Simulation summary

When SnPt₄Te₁₀ (C2/m) (under 3 GPa) is calculated with HSE06+D3(BJ), the density of states within about 0.4 eV of the Fermi level is 0.279 states/eV per atom.

We ran r2SCAN+D3(BJ) on C₆H₄INO (P2₁) and found that its density is 2.335 g/cm³, its mean distance to the nearest neighbour is 1.229 Å, its lattice constant a is 7.802 Å, its lattice constant b is 4.041 Å, its lattice constant c is 11.19 Å and its β of the conventional cell is 110.1 °.

We ran r2SCAN on LuCu₆S₈ (Fm-3m) and found that its Poisson's ratio (Hill average) is 0.389, its longitudinal speed of sound in a polycrystal is 4.814 km/s, its transverse speed of sound in a polycrystal is 2.049 km/s and its elastic Debye temperature is 245.1 K.

When HfS₃ (P2₁/m) (-0.5% [010] uniaxial strain) is calculated with PET-MAD-S 1.6+D3(BJ) (machine-learned potential), the volume is 20.3 Å³ per atom.